Calculated properties

Q: What does r²SCAN+rVV10 give for the reaction Sr* + 2 F* + Sn(acac)2(g) → Sr vacancy + SrF(acac)(g) + SnF(acac)(g) at a top Sr atom (originally bonded to 7 F) on SrF₂(111) (1.29 nm² surface cell) (remark: this method missed its lab check on which materials etch)?
A: The ΔE_rxn per atom removed (overall reaction) is 6.06 eV.